Relaxed structures from a DFT study of these cases:
- an O vacancy with added H near the interface of SiO2 on Si0.5Ge0.5(001) strained to Si
- an O vacancy near the interface of SiO2 on Si0.5Ge0.5(001) strained to Si

They can include metastable forms and reference structures, such as a clean host or a free molecule. Learned potentials proposed many of the starting structures, and made any amorphous part.

A periodic cell (Ge44H7O68Si89, net moment 1 μB), relaxed in r2SCAN:
208
Lattice="10.8886 0 0 0 10.8886 0 0.5626 0.159 30.5215" pbc="T T T"
O 2.861 8.155 0.131
O 8.375 2.664 0.248
Si 4.392 4.143 0.628
Si 1.689 7.081 0.584
Si 3.932 9.317 0.622
Si 1.312 1.237 0.702
Si 9.133 9.099 0.74
Si 7.279 1.54 0.76
Si 9.443 3.779 0.837
Si 7.495 7.346 0.753
Si 2.796 5.392 1.865
Ge 5.617 8.226 1.938
Ge 5.716 2.796 2.043
Si 8.307 5.493 1.988
Ge 0.134 8.227 1.957
Si 2.807 10.875 1.996
Si 8.276 10.817 2.112
Ge 0.103 2.631 2.172
Ge 4.202 6.761 3.302
Ge 4.214 1.384 3.353
Si 1.531 4.081 3.392
Ge 9.708 6.787 3.421
Si 1.486 9.55 3.422
Si 7.018 4.156 3.466
Si 6.875 9.55 3.479
Ge 9.618 1.26 3.554
Si 2.873 8.173 4.736
Si 2.886 2.762 4.783
Si 8.318 2.761 4.849
Ge 0.167 5.394 4.846
Ge 5.555 5.43 4.825
Si 8.304 8.188 4.788
Ge 0.144 10.805 4.923
Ge 5.528 10.895 4.865
Ge 1.548 1.379 6.219
Ge 6.96 1.392 6.242
Si 4.195 4.079 6.23
Ge 1.563 6.817 6.207
Ge 6.973 6.821 6.217
Si 4.151 9.508 6.213
Si 9.661 4.064 6.252
Si 9.611 9.48 6.265
Si 2.868 5.42 7.626
Si 8.298 5.405 7.615
Ge 0.146 8.168 7.64
Ge 5.576 8.211 7.625
Si 2.838 10.852 7.623
Si 8.289 10.862 7.633
Ge 0.158 2.739 7.658
Ge 5.583 2.769 7.655
Ge 4.181 1.351 9.015
Si 1.553 4.08 9.037
Ge 4.198 6.805 9.043
Ge 9.646 6.763 9.029
Si 1.508 9.53 9.045
Si 6.95 9.547 9.043
Ge 9.632 1.343 9.056
Si 6.984 4.093 9.057
Si 2.887 2.748 10.437
Ge 11.042 5.378 10.438
Si 2.857 8.207 10.439
Si 8.295 8.169 10.39
Ge 5.559 10.886 10.446
Si 8.306 2.746 10.465
Ge 5.593 5.419 10.46
Ge 11.022 10.848 10.476
Ge 1.561 1.369 11.849
Ge 1.541 6.781 11.831
Si 9.591 9.483 11.812
Si 4.176 9.561 11.848
Ge 6.913 1.402 11.879
Si 4.223 4.068 11.863
Si 9.677 4.056 11.862
Ge 6.988 6.818 11.857
Si 2.911 5.415 13.243
Si 8.334 5.399 13.233
Ge 10.957 8.117 13.194
Ge 5.579 8.242 13.221
Si 8.217 10.802 13.18
Ge 11.072 2.732 13.278
Si 2.878 10.893 13.294
Ge 5.555 2.791 13.381
Ge 9.606 1.241 14.512
Si 1.473 9.456 14.513
Ge 4.254 6.833 14.642
Si 1.601 4.1 14.658
Si 7.042 4.144 14.718
Ge 9.605 6.768 14.703
Si 6.909 9.545 14.692
Ge 4.158 1.393 14.832
Si 10.958 10.704 15.844
Si 2.785 8.184 15.948
Si 8.369 2.654 15.974
Ge 11.078 5.402 16.05
Ge 5.855 5.713 16.102
Si 8.268 8.206 16.067
Si 3.026 3.011 16.219
Ge 5.613 10.901 16.209
O 1.09 0.868 16.575
Si 10.088 3.607 17.231
Si 4.405 4.46 17.343
Si 1.712 6.653 17.342
Si 9.478 9.697 17.339
Si 3.977 9.583 17.366
Si 7.364 1.134 17.452
Si 0.808 1.994 17.706
O 2.296 2.658 17.703
H 2.899 5.682 17.712
Ge 6.972 7.152 17.789
O 8.455 10.873 17.861
H 3.068 10.516 18.09
O 5.217 3.708 18.538
H 9.689 4.011 18.59
O 1.116 7.239 18.747
O 9.993 8.947 18.707
O 7.04 1.894 18.864
Si 5.351 8.528 18.885
O 11.221 1.201 19.036
Si 6.482 3.297 19.437
O 7.638 4.437 19.477
O 9.625 6.406 19.51
Si 10.643 7.677 19.482
Si 8.048 6.006 19.683
O 5.944 9.831 19.72
O 4.761 7.505 20.04
Si 10.953 1.241 20.625
O 5.921 3.087 20.921
O 9.366 1.194 21.003
O 11.05 8.148 20.973
O 0.72 2.609 21.147
Si 5.663 10.403 21.216
O 4.673 0.789 21.288
O 7.753 6.332 21.26
O 0.731 10.784 21.255
O 3.311 2.998 21.49
Si 4.575 7.666 21.649
Si 4.754 2.341 21.747
O 7.066 10.89 21.823
O 1.617 4.973 21.888
Si 10.959 9.458 21.917
Si 1.828 3.355 22.045
O 3.047 7.282 22.006
O 4.958 9.194 22.047
Si 8.614 0.275 22.119
O 9.382 9.741 22.176
O 5.524 6.665 22.481
Si 7.023 6.11 22.696
Si 2.337 6.081 22.823
O 7.003 4.551 23.157
O 5.219 2.526 23.291
O 0.815 9.18 23.315
O 8.724 1.008 23.546
O 1.574 2.818 23.545
O 3.479 5.255 23.62
O 1.335 6.689 23.927
O 7.705 6.971 23.887
Si 6.213 3.505 24.123
H 2.015 3.23 24.296
Si 0.673 8.059 24.468
O 10.022 7.753 24.757
Si 8.095 1.219 25.011
O 7.207 2.572 24.988
O 5.346 4.38 25.175
Si 3.922 5.128 25.158
Si 8.59 7.222 25.217
O 7.202 10.802 25.418
O 2.754 4.205 25.81
O 4.034 6.584 25.836
O 1.366 8.581 25.813
O 9.333 1.436 26.027
O 8.737 5.815 26.024
O 7.966 8.367 26.188
O 5.446 8.834 26.2
H 2.809 10.595 26.341
Si 6.89 9.558 26.419
O 0.776 2.677 26.66
Si 4.554 7.673 26.919
Si 2.148 9.433 26.943
Si 10.171 2.233 27.148
Si 2.05 3.56 27.114
O 9.38 3.613 27.492
Si 8.988 5.191 27.499
O 3.272 8.42 27.57
O 3.143 2.619 27.838
O 5.303 4.169 27.919
O 6.924 10.179 27.921
O 5.431 6.85 28.015
O 1.641 4.774 28.088
O 1.1 9.955 28.064
O 5.405 1.465 28.249
O 10.203 6.038 28.191
O 7.621 5.358 28.34
O 10.362 1.189 28.38
Si 4.591 2.833 28.52
Si 6.036 5.461 28.598
Si 6.171 0.239 28.995
Si 0.598 5.535 29.054
Si 11.024 10.764 29.079
O 9.909 9.746 29.683
O 1.418 6.729 29.775
H 7.754 7.279 29.844
O 5.103 10.222 29.814
O 7.259 0.917 29.972
O 4.438 3.134 30.106
O 10.921 4.471 30.12
H 2.439 2.289 30.214
O 5.757 5.394 30.201
O 0.95 0.325 30.396

A periodic cell (Ge44H7O68Si89, charge -1), relaxed in r2SCAN:
208
Lattice="10.8886 0 0 0 10.8886 0 0.5626 0.159 30.5215" pbc="T T T"
O 2.854 8.157 0.134
O 8.364 2.666 0.245
Si 4.392 4.138 0.629
Si 1.686 7.079 0.594
Si 3.918 9.32 0.638
Si 1.311 1.236 0.706
Si 9.132 9.106 0.746
Si 7.272 1.541 0.766
Si 9.435 3.779 0.836
Si 7.49 7.354 0.755
Si 2.796 5.39 1.869
Ge 5.611 8.231 1.945
Si 8.3 5.497 1.986
Ge 0.13 8.23 1.963
Si 2.797 10.877 2.011
Ge 5.709 2.794 2.051
Si 8.271 10.822 2.12
Ge 0.091 2.627 2.174
Ge 4.196 6.765 3.311
Ge 4.207 1.386 3.363
Si 1.522 4.081 3.394
Ge 9.697 6.793 3.422
Si 1.476 9.554 3.436
Si 7.009 4.163 3.47
Si 6.868 9.556 3.487
Ge 9.608 1.266 3.568
Si 2.865 8.178 4.748
Si 2.881 2.766 4.789
Ge 0.156 5.402 4.846
Ge 5.55 5.436 4.837
Si 8.297 8.194 4.795
Si 8.306 2.769 4.858
Ge 0.139 10.814 4.939
Ge 5.522 10.902 4.876
Ge 1.547 1.391 6.233
Si 4.188 4.082 6.24
Ge 1.549 6.822 6.214
Ge 6.966 6.83 6.228
Si 4.145 9.516 6.223
Ge 6.951 1.401 6.256
Si 9.65 4.076 6.257
Si 9.604 9.485 6.275
Si 2.848 5.42 7.629
Si 8.292 5.416 7.629
Ge 5.568 8.22 7.636
Si 2.838 10.863 7.641
Si 8.286 10.87 7.642
Ge 0.15 2.759 7.662
Ge 5.576 2.778 7.675
Ge 0.142 8.18 7.657
Ge 4.177 1.362 9.043
Ge 4.17 6.811 9.033
Ge 9.642 6.772 9.045
Ge 9.633 1.362 9.054
Si 1.534 4.092 9.063
Si 6.977 4.11 9.078
Si 1.501 9.549 9.065
Si 6.946 9.557 9.052
Si 2.855 8.217 10.448
Si 8.291 8.179 10.403
Si 2.858 2.748 10.461
Si 8.32 2.76 10.474
Ge 5.543 5.424 10.454
Ge 11.037 5.406 10.479
Ge 5.575 10.899 10.464
Ge 11.023 10.888 10.491
Ge 6.945 6.819 11.829
Si 9.594 9.515 11.807
Si 4.175 9.57 11.847
Ge 1.585 1.351 11.916
Ge 6.934 1.429 11.889
Si 4.202 4.056 11.875
Si 9.691 4.056 11.9
Ge 1.544 6.813 11.874
Si 8.243 5.37 13.196
Ge 10.973 8.206 13.218
Ge 5.591 8.277 13.22
Si 8.235 10.827 13.195
Ge 11.112 2.749 13.349
Si 2.91 5.422 13.275
Ge 5.469 2.706 13.374
Si 2.978 10.919 13.353
Ge 9.428 6.888 14.539
Ge 9.628 1.25 14.553
Ge 4.264 6.864 14.628
Si 1.535 9.498 14.581
Si 6.94 4.096 14.679
Si 6.85 9.647 14.711
Si 1.547 4.222 14.758
Ge 3.932 1.621 14.961
Si 8.235 2.591 15.948
Ge 10.816 5.549 15.887
Si 11.082 10.831 15.917
Si 2.763 8.085 16
Si 8.245 8.296 16.003
Ge 5.829 5.717 16.08
Ge 5.508 0.114 16.21
O 1.129 1.061 16.699
Si 2.499 4.177 16.96
Si 9.897 3.711 17.07
Si 1.622 6.423 17.247
Si 9.577 9.679 17.278
Si 3.969 9.541 17.372
Si 7.374 1.035 17.521
Si 4.606 4.548 17.64
Si 0.609 2.189 17.746
Ge 7.013 7.17 17.734
O 8.487 10.766 17.849
O 1.895 3.122 18.103
O 5.592 3.325 18.105
H 3.02 10.408 18.135
H 9.551 4.168 18.423
O 10.14 8.832 18.572
O 1.173 6.978 18.743
H 4.366 5.377 18.857
Si 5.395 8.529 18.873
O 10.934 1.353 19.021
O 7.276 1.751 19.015
Si 6.599 3.177 19.356
Si 10.719 7.57 19.409
O 7.639 4.415 19.511
O 9.629 6.368 19.529
Si 8.044 5.995 19.647
O 6.001 9.818 19.738
O 4.815 7.519 20.052
Si 10.816 1.291 20.618
O 5.756 3.149 20.724
O 11.12 8.127 20.88
O 9.266 1.232 21.106
O 0.635 10.803 21.138
O 4.649 0.799 21.191
O 0.621 2.623 21.184
O 7.709 6.37 21.214
Si 5.636 10.409 21.203
O 3.22 2.973 21.453
Si 4.689 2.356 21.63
Si 4.57 7.685 21.642
Si 10.919 9.444 21.787
O 1.569 4.981 21.893
O 6.994 10.895 21.92
Si 1.759 3.359 22.04
O 3.043 7.269 21.971
O 4.886 9.229 22.038
O 9.32 9.662 22.011
Si 8.566 0.201 22.142
O 5.521 6.723 22.525
Si 7.018 6.138 22.659
Si 2.313 6.093 22.801
O 6.985 4.567 23.088
O 5.213 2.545 23.156
O 0.744 9.215 23.217
O 8.784 0.786 23.628
O 1.539 2.834 23.552
O 3.445 5.258 23.606
O 1.321 6.743 23.895
O 7.749 6.958 23.855
Si 6.201 3.491 24.021
H 1.994 3.257 24.288
Si 0.661 8.128 24.403
O 7.215 2.536 24.84
O 10.027 7.816 24.782
Si 8.077 1.177 25.013
O 5.331 4.322 25.111
Si 3.921 5.101 25.129
Si 8.598 7.24 25.2
O 7.129 10.822 25.478
O 1.405 8.705 25.701
O 2.751 4.192 25.803
O 4.059 6.545 25.825
O 8.764 5.838 26.015
O 9.279 1.459 26.059
O 7.928 8.366 26.166
O 5.406 8.828 26.227
Si 6.852 9.547 26.444
H 2.873 10.629 26.431
O 0.761 2.676 26.659
Si 4.521 7.647 26.919
Si 2.146 9.454 26.923
Si 2.04 3.558 27.108
Si 10.153 2.246 27.156
O 9.379 3.637 27.498
Si 8.99 5.216 27.494
O 3.209 8.37 27.54
O 3.135 2.622 27.837
O 5.306 4.162 27.906
O 5.392 6.843 28.033
O 1.057 9.945 28.021
O 6.903 10.142 27.956
O 1.627 4.777 28.074
O 5.401 1.458 28.24
O 10.199 6.056 28.203
O 7.609 5.386 28.312
O 10.354 1.2 28.384
Si 4.589 2.829 28.513
Si 6.026 5.458 28.594
Si 6.156 0.234 29.008
Si 0.594 5.535 29.058
Si 11.021 10.766 29.067
O 9.908 9.76 29.689
O 1.42 6.72 29.782
H 7.746 7.293 29.845
O 5.073 10.238 29.827
O 7.246 0.918 29.976
O 4.444 3.133 30.097
O 10.915 4.463 30.113
H 2.448 2.309 30.242
O 5.767 5.38 30.197
O 0.989 0.322 30.357

A periodic cell (Ge44H7O68Si89, charge -1), relaxed in r2SCAN:
208
Lattice="10.8886 0 0 0 10.8886 0 0.5626 0.159 30.5215" pbc="T T T"
O 2.847 8.164 0.137
O 8.362 2.671 0.247
Si 4.38 4.145 0.632
Si 1.682 7.082 0.595
Si 3.913 9.328 0.637
Si 1.303 1.246 0.71
Si 9.129 9.11 0.736
Si 7.265 1.549 0.769
Si 9.435 3.783 0.838
Si 7.485 7.358 0.753
Si 2.785 5.393 1.875
Ge 5.603 8.233 1.943
Si 8.293 5.499 1.989
Ge 0.12 8.23 1.963
Si 2.785 10.88 2.015
Ge 5.697 2.799 2.054
Si 8.262 10.822 2.115
Ge 0.081 2.629 2.182
Ge 4.186 6.769 3.311
Ge 4.194 1.391 3.37
Si 1.51 4.083 3.399
Ge 9.688 6.794 3.43
Si 1.464 9.553 3.438
Si 6.997 4.166 3.474
Si 6.86 9.557 3.487
Ge 9.595 1.264 3.567
Si 2.851 8.177 4.749
Si 2.862 2.77 4.8
Ge 5.532 5.437 4.84
Si 8.282 8.193 4.801
Si 8.293 2.767 4.86
Ge 0.147 5.398 4.856
Ge 0.119 10.809 4.939
Ge 5.511 10.899 4.879
Ge 1.523 1.385 6.235
Ge 1.541 6.821 6.223
Ge 6.948 6.827 6.232
Si 4.13 9.511 6.226
Ge 6.937 1.401 6.26
Si 4.162 4.093 6.25
Si 9.637 4.068 6.263
Si 9.585 9.485 6.284
Si 8.271 5.406 7.628
Ge 5.548 8.214 7.645
Si 2.814 10.855 7.638
Ge 11.018 2.744 7.675
Ge 5.552 2.779 7.667
Si 2.835 5.432 7.661
Ge 11.009 8.17 7.657
Si 8.262 10.867 7.657
Ge 4.154 1.36 9.028
Ge 9.616 6.763 9.04
Ge 9.607 1.35 9.08
Si 1.506 4.087 9.07
Si 6.95 4.1 9.073
Ge 4.172 6.819 9.081
Si 1.484 9.532 9.061
Si 6.92 9.549 9.066
Si 8.267 8.163 10.406
Si 8.26 2.745 10.483
Si 2.861 2.755 10.453
Ge 5.572 5.426 10.491
Ge 10.981 5.379 10.478
Si 2.824 8.224 10.48
Ge 11.001 10.848 10.494
Ge 5.523 10.89 10.463
Ge 1.514 6.766 11.85
Si 9.564 9.48 11.822
Ge 1.539 1.376 11.867
Ge 6.881 1.391 11.905
Si 4.185 4.079 11.884
Si 9.585 4.065 11.905
Ge 6.955 6.839 11.895
Si 4.147 9.594 11.893
Ge 10.94 8.12 13.199
Si 8.185 10.778 13.202
Ge 11.015 2.728 13.259
Si 8.235 5.392 13.321
Si 2.911 5.45 13.274
Ge 5.517 8.235 13.252
Ge 5.53 2.8 13.394
Si 2.867 10.947 13.36
Ge 9.59 1.217 14.508
Si 1.488 9.436 14.518
Si 1.55 4.08 14.612
Ge 4.389 6.707 14.712
Ge 9.583 6.77 14.707
Si 6.865 9.538 14.723
Si 6.949 4.101 14.838
Ge 4.171 1.47 14.927
Si 10.938 10.659 15.812
Si 2.85 8.133 15.873
Si 8.349 2.59 15.996
Ge 11.083 5.409 16.02
Si 8.21 8.147 16.076
Si 2.961 3.123 16.277
Ge 5.629 10.928 16.285
O 1.048 0.803 16.598
Ge 5.801 5.344 16.61
Si 10.081 3.602 17.177
Si 1.869 6.543 17.261
Si 4.018 9.5 17.349
Si 9.495 9.609 17.301
Si 3.652 4.997 17.481
Si 7.443 1.088 17.564
Si 0.766 1.964 17.687
O 2.264 2.59 17.716
O 6.225 3.83 17.804
Ge 7.058 7.037 17.865
O 8.505 10.772 17.911
H 3.103 10.368 18.15
H 9.668 4.008 18.531
O 10.168 8.834 18.585
O 1.292 7.082 18.713
H 3.73 4.558 18.898
Si 5.437 8.464 18.86
O 11.161 1.219 19.039
O 7.234 1.83 19.019
Si 6.73 3.38 19.231
Si 10.835 7.615 19.421
O 9.792 6.381 19.597
O 6.039 9.787 19.669
O 7.882 4.411 19.797
Si 8.214 6.006 19.779
O 4.792 7.503 20.042
O 5.607 3.336 20.407
Si 10.912 1.284 20.624
O 11.266 8.197 20.873
O 4.768 0.884 21.018
O 9.337 1.198 21.027
O 0.627 2.681 21.136
Si 5.684 10.449 21.106
O 7.847 6.519 21.299
O 0.738 10.857 21.271
Si 4.741 2.452 21.43
O 3.22 2.958 21.416
Si 4.588 7.743 21.63
Si 11.004 9.467 21.828
O 7.056 10.869 21.837
O 1.623 5.019 21.858
Si 1.78 3.391 22.003
O 3.074 7.322 22.01
O 4.879 9.31 21.955
O 9.394 9.651 21.981
Si 8.623 0.186 22.076
O 5.576 6.818 22.515
Si 7.074 6.246 22.693
Si 2.356 6.113 22.797
O 5.359 2.629 22.926
O 7.051 4.669 23.09
O 0.771 9.198 23.275
O 1.532 2.879 23.515
O 8.818 0.775 23.566
O 3.494 5.268 23.582
Si 6.259 3.521 23.922
O 1.358 6.72 23.911
O 7.739 7.053 23.933
H 1.997 3.283 24.253
Si 0.698 8.095 24.443
O 7.249 2.535 24.738
O 10.074 7.767 24.838
Si 8.11 1.183 24.945
O 5.34 4.25 25.05
Si 3.965 5.085 25.104
Si 8.622 7.266 25.262
O 7.169 10.835 25.451
O 1.447 8.663 25.74
O 2.773 4.211 25.787
O 4.144 6.521 25.814
O 9.306 1.481 25.995
O 8.729 5.845 26.056
O 8.005 8.416 26.233
O 5.467 8.82 26.197
Si 6.892 9.576 26.439
H 2.901 10.614 26.441
O 0.78 2.686 26.624
Si 4.589 7.64 26.899
Si 2.194 9.431 26.945
Si 10.175 2.24 27.114
Si 2.051 3.573 27.084
O 9.401 3.623 27.49
Si 8.994 5.197 27.515
O 3.282 8.357 27.537
O 3.135 2.635 27.826
O 5.303 4.179 27.901
O 6.899 10.18 27.947
O 5.464 6.852 28.022
O 1.627 4.781 28.061
O 1.113 9.917 28.055
O 5.394 1.475 28.242
O 10.201 6.049 28.215
O 10.377 1.168 28.323
O 7.63 5.331 28.367
Si 4.583 2.846 28.507
Si 6.044 5.456 28.605
Si 6.148 0.253 29.008
Si 0.602 5.53 29.058
Si 11.039 10.757 29.053
O 9.919 9.758 29.678
O 1.428 6.717 29.779
H 7.739 7.293 29.845
O 5.07 10.248 29.828
O 7.237 0.933 29.98
O 4.433 3.147 30.092
O 10.928 4.46 30.12
O 5.75 5.392 30.204
H 2.448 2.322 30.254
O 0.972 0.347 30.354

A periodic cell (Ge44H7O68Si89, charge +1), relaxed in r2SCAN:
208
Lattice="10.8886 0 0 0 10.8886 0 0.5626 0.159 30.5215" pbc="T T T"
O 2.86 8.153 0.138
O 8.374 2.665 0.253
Si 4.393 4.139 0.639
Si 1.688 7.077 0.588
Si 3.932 9.315 0.628
Si 1.316 1.233 0.711
Si 9.134 9.101 0.75
Si 7.279 1.539 0.764
Si 9.447 3.778 0.835
Si 7.497 7.345 0.763
Si 2.795 5.39 1.874
Ge 5.617 8.224 1.946
Si 8.311 5.491 1.998
Ge 0.135 8.227 1.965
Si 2.808 10.872 2.009
Ge 5.718 2.794 2.055
Si 8.274 10.818 2.12
Ge 0.101 2.628 2.176
Ge 4.201 6.761 3.311
Ge 4.213 1.386 3.365
Si 1.528 4.079 3.399
Ge 9.709 6.79 3.432
Si 1.485 9.548 3.435
Si 7.018 4.158 3.478
Si 6.874 9.55 3.488
Ge 9.615 1.263 3.562
Si 2.873 8.172 4.748
Si 2.884 2.765 4.795
Ge 5.551 5.432 4.838
Si 8.303 8.192 4.799
Si 8.318 2.763 4.861
Ge 0.167 5.394 4.855
Ge 0.14 10.808 4.933
Ge 5.527 10.896 4.875
Ge 1.544 1.382 6.23
Si 4.188 4.084 6.248
Ge 1.566 6.812 6.22
Ge 6.97 6.825 6.227
Si 4.151 9.509 6.223
Ge 6.959 1.392 6.252
Si 9.66 4.067 6.263
Si 9.606 9.486 6.28
Si 8.296 5.41 7.624
Ge 0.147 8.168 7.645
Ge 5.575 8.216 7.639
Si 2.835 10.852 7.632
Ge 0.158 2.745 7.672
Ge 5.581 2.77 7.662
Si 2.863 5.424 7.657
Si 8.284 10.867 7.655
Ge 4.178 1.354 9.022
Ge 9.647 6.768 9.036
Ge 9.631 1.355 9.073
Si 1.539 4.081 9.071
Si 6.977 4.099 9.06
Ge 4.202 6.818 9.07
Si 1.507 9.528 9.051
Si 6.943 9.549 9.066
Si 8.3 8.17 10.401
Si 2.887 2.741 10.454
Si 8.299 2.766 10.475
Ge 5.599 5.421 10.477
Ge 11.022 5.388 10.471
Si 2.852 8.22 10.466
Ge 11.021 10.843 10.478
Ge 5.544 10.89 10.466
Si 9.595 9.486 11.82
Ge 1.563 1.348 11.859
Ge 6.91 1.415 11.877
Si 4.217 4.077 11.872
Si 9.642 4.078 11.901
Ge 1.537 6.788 11.856
Ge 7.01 6.81 11.875
Si 4.161 9.578 11.89
Ge 11.059 2.722 13.244
Ge 10.963 8.132 13.22
Ge 5.592 8.235 13.207
Si 8.218 10.816 13.168
Si 2.902 5.41 13.262
Si 8.326 5.426 13.329
Ge 5.561 2.811 13.382
Si 2.857 10.901 13.365
Ge 9.616 1.246 14.493
Si 1.561 4.07 14.639
Ge 4.277 6.831 14.639
Si 1.455 9.437 14.596
Si 6.911 9.552 14.658
Si 7.004 4.14 14.789
Ge 9.645 6.808 14.78
Ge 4.176 1.44 14.853
Si 10.949 10.757 15.878
Si 8.4 2.652 15.962
Si 2.813 8.136 15.991
Ge 11.131 5.385 16.096
Si 8.286 8.295 16.079
Si 2.997 3.056 16.236
Ge 5.817 5.719 16.217
Ge 5.608 10.882 16.166
O 1.105 0.941 16.561
Si 10.079 3.616 17.271
Si 3.957 4.876 17.311
Si 7.308 1.161 17.38
Si 1.925 6.473 17.392
Si 3.965 9.612 17.363
Si 9.462 9.795 17.394
Si 0.818 2.022 17.733
O 2.319 2.685 17.759
Ge 6.959 7.272 17.774
H 3.034 10.56 18.038
O 8.404 10.954 17.974
O 6.632 2.12 18.558
H 9.627 3.99 18.626
O 10.111 8.925 18.638
O 4.718 4.091 18.844
O 1.209 7.067 18.756
Si 5.333 8.597 18.899
O 11.236 1.19 19.039
O 7.422 4.579 19.293
Si 6.288 3.454 19.363
O 9.62 6.406 19.426
Si 10.718 7.622 19.413
H 4.04 3.8 19.494
Si 8.022 6.098 19.62
O 5.94 9.882 19.744
O 4.755 7.547 20.036
Si 10.968 1.223 20.631
O 5.899 3.091 20.859
O 11.094 8.11 20.909
O 9.381 1.201 21.013
O 0.757 2.591 21.145
O 7.788 6.298 21.223
O 0.735 10.755 21.238
O 4.656 0.797 21.317
O 3.352 3.065 21.315
Si 5.666 10.42 21.252
Si 4.749 2.351 21.736
Si 4.59 7.677 21.654
O 7.066 10.94 21.838
O 1.64 4.965 21.904
Si 10.955 9.411 21.863
Si 1.879 3.353 22.008
O 3.068 7.273 22.013
Si 8.634 0.249 22.114
O 4.975 9.201 22.072
O 9.366 9.693 22.069
O 5.561 6.664 22.44
Si 7.058 6.106 22.671
Si 2.361 6.079 22.847
O 7.015 4.544 23.117
O 5.185 2.584 23.262
O 0.78 9.141 23.274
O 1.793 2.732 23.486
O 8.795 0.916 23.565
O 3.511 5.252 23.626
O 1.35 6.682 23.938
O 7.744 6.959 23.859
Si 6.23 3.515 24.105
H 2.154 3.183 24.259
Si 0.677 8.057 24.467
O 10.036 7.739 24.784
O 7.224 2.535 24.903
Si 8.115 1.185 25.003
O 5.383 4.382 25.173
Si 3.947 5.116 25.173
Si 8.595 7.21 25.221
O 7.197 10.79 25.415
O 2.779 4.175 25.8
O 4.043 6.569 25.849
O 1.395 8.623 25.775
O 9.328 1.436 26.035
O 8.725 5.802 26.023
O 7.953 8.356 26.173
O 5.437 8.829 26.207
Si 6.882 9.55 26.425
H 2.835 10.611 26.382
O 0.775 2.676 26.647
Si 4.551 7.667 26.933
Si 2.155 9.442 26.948
Si 2.051 3.555 27.111
Si 10.175 2.233 27.154
O 9.38 3.611 27.493
Si 8.984 5.188 27.505
O 3.259 8.406 27.571
O 3.135 2.618 27.852
O 5.292 4.17 27.924
O 6.921 10.178 27.922
O 5.43 6.849 28.029
O 1.634 4.782 28.063
O 1.085 9.943 28.055
O 10.199 6.039 28.191
O 5.403 1.464 28.251
O 7.616 5.352 28.343
O 10.371 1.19 28.382
Si 4.587 2.83 28.53
Si 6.032 5.457 28.608
Si 6.169 0.238 29
Si 0.598 5.533 29.05
Si 11.027 10.761 29.082
O 9.909 9.751 29.694
O 1.421 6.72 29.778
O 5.103 10.219 29.819
H 7.757 7.274 29.854
O 7.257 0.916 29.976
O 4.444 3.129 30.116
O 10.923 4.464 30.113
H 2.446 2.296 30.235
O 5.759 5.389 30.211
O 0.97 0.319 30.389
